Calculated properties

| Compound | Symmetry | Case | Functional | Result |
|---|---|---|---|---|
| Cu$_6$Sr$_2$P$_5$(116) surface | I4/mmm, no. 139 | - | PBEsol | work function 3.9 eV |
| Dy4NiTl | F-43m | (311) surface, no spin | r2SCAN | surface energy 1.2 J/m2 |
| Ba3Ti2O7 | Fmm2 | - | an optimally tuned hybrid (PBE-based) | tuned share of exact exchange at short range 21.4 %; spread of the Wannier function that it's tuned on 1.63 Å² |
| CsCaBi | P4/nmm | - | r2SCAN | magnetic moment 0.0 μB/atom |
| Fe2YBaO5 | No. 51 | - | r2SCAN+U | formation energy -2.6 eV/atom |
| Sc$_2$Se$_2$S | C2/m, no. 12 | - | r2SCAN | shear modulus 38 GPa; Young's modulus 94 GPa |
| In$_2$As$_2$Te$_5$ | P$\bar{3}$m1, no. 164 | - | vdW-DF-cx | volume 28 Å³/atom |
| Ga$_8$Pd$_3$Ca$_3$ | Immm, no. 71 | - | ab initio molecular dynamics (r2SCAN, at a learned potential's melting point) | volume of the crystal at the calculated melting point, by ab initio dynamics 19.62 Å³ per atom |